Simulation summary

Crystal & Space group & System & Functional & d$_{NN}$(Pt–O) at q = -1 [angstrom] & Δr(Pt) from the lattice site, q = -1 [angstrom] \\
\hline
rhombohedral indium gallium zinc oxide & R3m, rhombohedral & substitutional platinum impurity at the gallium site (Pt$_\text{Ga}$) & DD-RSH-CAM & 2.00 & 0.48 \\